First-principles data

1. orthorhombic HgIn2GaSnP5 [C2221]: r2SCAN+rVV10 shallow-donor binding energy in the hydrogenic effective-mass approximation 4.4 meV, effective Bohr radius of a hydrogenic donor 113.9 Å, total (electronic + ionic) dielectric constant ε_0 for screening of a point charge 14.3
2. ZnAlSbTe [R3m]: r²SCAN shallow-donor binding energy in the hydrogenic effective-mass approximation 16.2 meV, effective Bohr radius of a hydrogenic donor 39.7 Å, total (electronic + ionic) dielectric constant ε_0 for screening of a point charge 11.2
3. CdSnS2 [R-3m]: r2SCAN+rVV10 shallow-donor binding energy in the hydrogenic effective-mass approximation 0.3 meV, effective Bohr radius of a hydrogenic donor 218.7 Å, total (electronic + ionic) dielectric constant ε_0 for screening of a point charge 113.4
4. monoclinic CdSnF4 [C2/c]: PBEsol shallow-donor binding energy in the hydrogenic effective-mass approximation 30.7 meV, effective Bohr radius of a hydrogenic donor 11.1 Å, total (electronic + ionic) dielectric constant ε_0 for screening of a point charge 22.0
5. rhombohedral Sr2MgTeO6 [R-3]: r²SCAN shallow-donor binding energy in the hydrogenic effective-mass approximation 44.2 meV, effective Bohr radius of a hydrogenic donor 11.2 Å, total (electronic + ionic) dielectric constant ε_0 for screening of a point charge 14.6
6. monoclinic LaSb3S6 [Pc]: r2SCAN+D4 shallow-donor binding energy in the hydrogenic effective-mass approximation 4.8 meV, effective Bohr radius of a hydrogenic donor 31.9 Å, hydrogenic acceptor binding energy 9.9 meV, hydrogenic acceptor radius 15.2 Å, total (electronic + ionic) dielectric constant ε_0 for screening of a point charge 50.3
7. Ba2GeO4 [Pnma]: r²SCAN shallow-donor binding energy in the hydrogenic effective-mass approximation 30.61 meV, effective Bohr radius of a hydrogenic donor 13.3 Å, total (electronic + ionic) dielectric constant ε_0 for screening of a point charge 18.0
8. monoclinic Cu2HgSiTe2S2 [C2]: r²SCAN shallow-donor binding energy in the hydrogenic effective-mass approximation 6.6 meV, effective Bohr radius of a hydrogenic donor 71.3 Å, total (electronic + ionic) dielectric constant ε_0 for screening of a point charge 15.3
9. ZnS [P42/mnm]: r²SCAN shallow-donor binding energy in the hydrogenic effective-mass approximation 46.8 meV, effective Bohr radius of a hydrogenic donor 18.8 Å, total (electronic + ionic) dielectric constant ε_0 for screening of a point charge 8.2
10. zinc-blende indium monophosphide [F-43m]: r2SCAN+rVV10 shallow-donor binding energy in the hydrogenic effective-mass approximation 6.8 meV, effective Bohr radius of a hydrogenic donor 84.1 Å, total (electronic + ionic) dielectric constant ε_0 for screening of a point charge 12.5
11. tetragonal Ag2InBSe4 [I-4]: r²SCAN shallow-donor binding energy in the hydrogenic effective-mass approximation 12.8 meV, effective Bohr radius of a hydrogenic donor 49.6 Å, total (electronic + ionic) dielectric constant ε_0 for screening of a point charge 11.3
12. Ga4SnGeS2 [I-4]: r²SCAN shallow-donor binding energy in the hydrogenic effective-mass approximation 3.1 meV, effective Bohr radius of a hydrogenic donor 134.5 Å, total (electronic + ionic) dielectric constant ε_0 for screening of a point charge 17.3
13. SnS2 [I-42d]: r2SCAN+rVV10 shallow-donor binding energy in the hydrogenic effective-mass approximation 58.9 meV, effective Bohr radius of a hydrogenic donor 13.5 Å, total (electronic + ionic) dielectric constant ε_0 for screening of a point charge 9.2
14. triclinic HgZnGa3As3Se2 [P1]: r2SCAN+rVV10 shallow-donor binding energy in the hydrogenic effective-mass approximation 4.4 meV, effective Bohr radius of a hydrogenic donor 118.6 Å, total (electronic + ionic) dielectric constant ε_0 for screening of a point charge 13.7
15. monoclinic CsY2InSe4 [Pm]: r²SCAN shallow-donor binding energy in the hydrogenic effective-mass approximation 94.2 meV, effective Bohr radius of a hydrogenic donor 6.2 Å, total (electronic + ionic) dielectric constant ε_0 for screening of a point charge 12.7
16. hexagonal Ca2MgTe3 [P63/mmc]: r2SCAN+rVV10 shallow-donor binding energy in the hydrogenic effective-mass approximation 45.7 meV, effective Bohr radius of a hydrogenic donor 11.4 Å, total (electronic + ionic) dielectric constant ε_0 for screening of a point charge 13.7
17. CdS2 [Pnnm]: r²SCAN shallow-donor binding energy in the hydrogenic effective-mass approximation 56.7 meV, effective Bohr radius of a hydrogenic donor 9.8 Å, total (electronic + ionic) dielectric constant ε_0 for screening of a point charge 12.8
18. orthorhombic Ca2SiO4 (calcium orthosilicate) [Pna21]: r²SCAN shallow-donor binding energy in the hydrogenic effective-mass approximation 88.97 meV, effective Bohr radius of a hydrogenic donor 7.8 Å, total (electronic + ionic) dielectric constant ε_0 for screening of a point charge 10.8
19. cubic K3TeF [Pm-3m]: r²SCAN shallow-donor binding energy in the hydrogenic effective-mass approximation 90.18 meV, effective Bohr radius of a hydrogenic donor 10.7 Å, total (electronic + ionic) dielectric constant ε_0 for screening of a point charge 8.0
20. triclinic Cd3SnSF6 [P1]: r²SCAN shallow-donor binding energy in the hydrogenic effective-mass approximation 45.1 meV, effective Bohr radius of a hydrogenic donor 13.0 Å, total (electronic + ionic) dielectric constant ε_0 for screening of a point charge 12.4
21. monoclinic YBiO4 [P2/c]: r²SCAN shallow-donor binding energy in the hydrogenic effective-mass approximation 12.2 meV, effective Bohr radius of a hydrogenic donor 24.4 Å, total (electronic + ionic) dielectric constant ε_0 for screening of a point charge 24.1
22. orthorhombic MgTe2 (magnesium ditelluride) [Pbca]: r2SCAN+rVV10 shallow-donor binding energy in the hydrogenic effective-mass approximation 46.0 meV, effective Bohr radius of a hydrogenic donor 12.5 Å, total (electronic + ionic) dielectric constant ε_0 for screening of a point charge 12.4
23. CrVO4-type indium orthophosphate: r²SCAN shallow-donor binding energy in the hydrogenic effective-mass approximation 107.26 meV, effective Bohr radius of a hydrogenic donor 8.4 Å, total (electronic + ionic) dielectric constant ε_0 for screening of a point charge 8.3
24. rhombohedral LiCa3YMg3SeS7 [R3m]: r²SCAN shallow-donor binding energy in the hydrogenic effective-mass approximation 44.4 meV, effective Bohr radius of a hydrogenic donor 11.0 Å, total (electronic + ionic) dielectric constant ε_0 for screening of a point charge 14.7